Computed values

PtSnSe [Pca21], Cl on Se's site | HSE (remark: further charges may be stable) | transition level above valence band (+1/0): 0.64 eV | transition level below conduction band (+1/0): 0.00 eV
AgGa2AsSe2 [I-4m2], missing As atom | r²SCAN+rVV10 with HSE06 band edges (remark: further charges may be stable) | transition level above valence band (+1/-1): 0.55 eV | transition level below conduction band (+1/-1): 0.36 eV